First-principles data

strontium iron niobate (C2/m, monoclinic), ε_[010] = +1.2%, uniaxial
functional: HISS
remark: not the ground state
magnetic moment: 0.50 μ_B/atom

Ba2EuSb2 (P-3m1)
functional: ωB97X
largest local magnetic moment (spin contribution): 6.761 μB

Pd4Pt3Fe4Mn (Pmmm, orthorhombic), under +3% shear between [100] and [010]
functional: hybrid DFT (HSE06)
remark: not the ground state
magnetic moment: 1.70 μ_B/atom

Bi2PdZr6 (P-62m, hexagonal)
functional: SevenNet-0 (machine-learned potential)
elastic stiffness coefficient c44: 15.16 GPa
VRH Poisson's ratio: 0.442
longitudinal wave velocity of the polycrystalline aggregate: 3.602 km s⁻¹
transverse acoustic velocity v_T in polycrystalline form: 1.165 km s⁻¹
Debye temperature derived from elastic moduli: 138.7 K